Simulation summary

When Hf5Ge4 in P6_3/mcm, No. 193 is calculated with r2SCAN, the resistivity–mean free path product along the worst axis is 30.7 ×10⁻¹⁶ Ω m².
When RhCr8 in I4/mmm, No. 139 is calculated with r2SCAN, the resistivity–mean free path product along the worst axis is 23.3 ×10⁻¹⁶ Ω m².